Calculated properties

crystal  system  method  remark  result
amorphous InGaZnO4  O atom (bonded to 2 In and 2 Zn; 2.61 Å from the defect) at an O vacancy holding two H (charge +2; as one H on metal and a hydroxyl; the missing O was bonded to 1 In and 2 Ga; nearest metals Ga at 1.9 Å, Ga at 2.1 Å, In at 2.3 Å, Zn at 2.9 Å and Zn at 3.1 Å)  LAK on r²SCAN geometries  such values missed their lab check; a learned potential made the glass; includes a lasting rearrangement of the glass  quadrupole coupling C_Q of ¹⁷O -2.65 MHz
amorphous In-Zn-O with In:Zn = 1:2  O atom (bonded to 2 In and 2 Zn at 1.95 to 2.60 Å), sample 1, generated by quenching, no defect introduced  LAK on r²SCAN geometries  such values missed their lab check; a learned potential made the glass  quadrupole coupling C_Q of ¹⁷O -1.56 MHz
a-InGaZnO (In:Ga:Zn = 2:1:1)  O atom (bonded to 1 In and 2 Zn; to 2 In and 2 Zn without the defect; 3.18 Å from the defect) at an O vacancy (charge 0; the missing O was bonded to 2 In and 2 Zn; nearest metals In at 1.3 Å, In at 1.8 Å, Zn at 2.3 Å, Zn at 2.7 Å and Ga at 3.5 Å)  r2SCAN meta-GGA  such values missed their lab check; a learned potential made the glass; includes a lasting rearrangement of the glass; the sign means little, as η is near 1  quadrupole coupling C_Q of ¹⁷O 2.96 MHz; field-gradient asymmetry η 0.96
amorphous In-Zn-O with In:Zn = 1:3  O atom (bonded to 4 Zn; 2.71 Å from the defect) at an O vacancy (charge 0; the missing O was bonded to 2 In and 2 Zn; nearest metals Zn at 1.5 Å, In at 1.9 Å, In at 2.4 Å, Zn at 2.6 Å and Zn at 3.0 Å)  LAK on r²SCAN geometries  such values missed their lab check; a learned potential made the glass; it may ionize in a larger cell; includes a lasting rearrangement of the glass  quadrupole coupling C_Q of ¹⁷O -2.69 MHz
a-InGaZnO (In:Ga:Zn = 2:3:1)  O atom (bonded to 1 In, 1 Ga and 2 Zn; 3.72 Å from the defect) at an O vacancy holding one H (charge +1; as H on metal; the missing O was bonded to 1 In, 2 Ga and 1 Zn; nearest metals Ga at 2.0 Å, Ga at 2.2 Å, Zn at 2.2 Å, In at 2.6 Å and Ga at 2.9 Å)  HSE06 on r²SCAN geometries  such values missed their lab check; a learned potential made the glass; includes a lasting rearrangement of the glass; the sign means little, as η is near 1  quadrupole coupling C_Q of ¹⁷O -2.85 MHz
amorphous In-Ga-Zn oxide (In:Ga:Zn = 1:3:6)  O atom (bonded to 2 Ga and 1 Zn; 2.97 Å from the defect) at an O vacancy (charge 0; the missing O was bonded to 1 Ga and 3 Zn; nearest metals Zn at 2.1 Å, Zn at 2.1 Å, Zn at 2.5 Å, Ga at 2.6 Å and Ga at 3.1 Å)  LAK on r²SCAN geometries  such values missed their lab check; a learned potential made the glass  quadrupole coupling C_Q of ¹⁷O 3.94 MHz
amorphous In-Ga-Zn oxide (In:Ga:Zn = 2:2:1)  O atom (bonded to 1 In and 2 Ga at 1.82 to 2.12 Å), defect-free, quenched sample 5  HSE06 on r²SCAN geometries  such values missed their lab check; a learned potential made the glass  quadrupole coupling C_Q of ¹⁷O 4.66 MHz
a-InGaZnO (In:Ga:Zn = 10:1:1)  O atom (bonded to 2 In and 1 Ga; 3.79 Å from the defect) at interstitial H (charge -1; as a hydroxyl; nearest metals Zn at 2.3 Å, Ga at 2.4 Å, In at 2.6 Å, In at 2.6 Å and In at 2.9 Å)  r2SCAN meta-GGA  such values missed their lab check; a learned potential made the glass; it may ionize in a larger cell; metals trap two of the electrons, and in HSE06 such forms are almost never as stable as charge +1; includes a lasting rearrangement of the glass  quadrupole coupling C_Q of ¹⁷O 5.86 MHz; field-gradient asymmetry η 0.48
a-InGaZnO (In:Ga:Zn = 4:2:3)  O atom (bonded to 3 In and 1 Zn; 3.37 Å from the defect) at an O vacancy (charge 0; the missing O was bonded to 3 In and 1 Zn; nearest metals In at 1.7 Å, In at 2.1 Å, Zn at 2.4 Å, In at 2.7 Å and Zn at 3.1 Å)  r2SCAN meta-GGA  such values missed their lab check; a learned potential made the glass; it may ionize in a larger cell  quadrupole coupling C_Q of ¹⁷O 2.73 MHz; field-gradient asymmetry η 0.63
a-InGaZnO (In:Ga:Zn = 1:3:2)  O atom (bonded to 2 Ga and 1 Zn at 1.87 to 2.20 Å), sample 1, generated by quenching, no defect introduced  r2SCAN meta-GGA  such values missed their lab check; a learned potential made the glass  quadrupole coupling C_Q of ¹⁷O 5.68 MHz; field-gradient asymmetry η 0.66
amorphous In-Ga-O with In:Ga = 2:1  O atom (bonded to 2 In and 2 Ga; 3.14 Å from the defect) at an O vacancy (charge 0; the missing O was bonded to 2 In and 1 Ga; nearest metals In at 1.5 Å, In at 1.8 Å, Ga at 1.9 Å, Ga at 3.5 Å and In at 3.6 Å)  HSE06 on r²SCAN geometries  such values missed their lab check; a learned potential made the glass; the sign means little, as η is near 1  quadrupole coupling C_Q of ¹⁷O 3.09 MHz
glassy Ga2O3  O atom (bonded to 3 Ga; 2.38 Å from the defect) at an O vacancy holding two H (charge 0; as two H on metals; the missing O was bonded to 3 Ga; nearest metals Ga at 1.6 Å, Ga at 1.8 Å, Ga at 2.7 Å, Ga at 2.8 Å and Ga at 3.4 Å)  r2SCAN meta-GGA  such values missed their lab check; a learned potential made the glass  quadrupole coupling C_Q of ¹⁷O 5.88 MHz; field-gradient asymmetry η 0.55
amorphous In-Ga-Zn oxide (In:Ga:Zn = 1:4:1)  O atom (bonded to 3 Ga at 1.85 to 1.93 Å), defect-free, quenched sample 2  r2SCAN meta-GGA  such values missed their lab check; a learned potential made the glass  quadrupole coupling C_Q of ¹⁷O 4.35 MHz; field-gradient asymmetry η 0.36
glassy In2O3  O atom (bonded to 4 In; 2.72 Å from the defect) at an O vacancy holding two H (charge +2; as one H on metal and a hydroxyl; the missing O was bonded to 4 In; nearest metals In at 2.1 Å, In at 2.5 Å, In at 2.8 Å, In at 2.9 Å and In at 3.5 Å)  LAK on r²SCAN geometries  such values missed their lab check; a learned potential made the glass  quadrupole coupling C_Q of ¹⁷O 2.80 MHz
amorphous Ga-Zn-O with Ga:Zn = 5:1  O atom (bonded to 2 Ga and 1 Zn; 3.58 Å from the defect) at interstitial H (charge -1; as H on metal; nearest metals Ga at 1.6 Å, Ga at 2.5 Å, Ga at 2.8 Å, Ga at 3.0 Å and Ga at 3.3 Å)  r2SCAN meta-GGA  such values missed their lab check; a learned potential made the glass; usually not the lowest form at this charge  quadrupole coupling C_Q of ¹⁷O 6.04 MHz; field-gradient asymmetry η 0.55
a-InGaZnO (In:Ga:Zn = 1:1:2)  O atom (bonded to 2 In, 1 Ga and 1 Zn; 3.09 Å from the defect) at an O vacancy holding two H (charge 0; as two H on metals; the missing O was bonded to 2 In and 2 Zn; nearest metals Zn at 2.1 Å, Zn at 2.2 Å, In at 2.2 Å, In at 2.5 Å and Zn at 3.5 Å)  LAK on r²SCAN geometries  such values missed their lab check; a learned potential made the glass  quadrupole coupling C_Q of ¹⁷O 3.36 MHz